Calculations on a vacancy of Al in θ-Al2O3 (C2/m) (charge -2, spin 1/2, on the Al site with 4 O at a mean 1.77 Å, about Cs symmetry, nucleus: Al with 4 O at 1.73 to 1.77 Å, 3.18 Å from the atom with the most spin) with r2SCAN on HSE06 geometries (remark: the isotropic part lacks core polarization) yield a ²⁷Al isotropic hyperfine coupling constant of -0.57 MHz and a ²⁷Al anisotropic hyperfine constant b (A∥ = a + 2b) of 0.58 MHz.
Calculations on the C$_{\mathrm{i}}$ defect in wurtzite AlN (charge 0, spin 1, about Cs symmetry, nucleus: Al with 3 N at 1.86 to 1.87 Å and 1 C at 1.91 Å, 1.91 Å from the atom with the most spin, mean of 2 alike) with HSE06 (remark: the ground state is unsure; the isotropic part lacks core polarization) yield a ²⁷Al isotropic hyperfine coupling constant of 77.3 MHz and a ²⁷Al anisotropic hyperfine constant b (A∥ = a + 2b) of 8.09 MHz.